Computed values

transition-state theory on optB88-vdW//r2SCAN+rVV10 (no better than guessing on published processes) gives the initial uptake of MoOF4 after the inhibitor acetic acid (100 Pa; a layer with a one-molecule gap in each cell wherever it stays) on adsorbate-free W(110) against non-crystalline Si$_{3}$N$_{4}$ with 4.3 NH$_{2}$ and 4.3 NH per square nanometre (precursor at 10 Pa) (remark: r2SCAN+rVV10 missed its lab check on sticking probabilities; first steps on ideal surfaces, not a film's selectivity; one patch of a glass that a learned potential made; the limits are for a further step that takes 1 s or no time; the slab has a lower form; this approach missed its lab check on selectivity; uptake on Si3N4 may be too low; uptake on W(110) is rough) a lower limit of log10 of the uptake-rate ratio W(110)/Si$_{3}$N$_{4}$ at 250 °C of -0.4, a lower limit of log10 of the uptake-rate ratio W(110)/Si$_{3}$N$_{4}$ at 400 °C of -3.4, an upper bound for the uptake rate on W(110) relative to that on Si$_{3}$N$_{4}$, as log10, at 250 °C of 3.1 and an upper bound for the uptake rate on W(110) relative to that on Si$_{3}$N$_{4}$, as log10, at 400 °C of 3.3.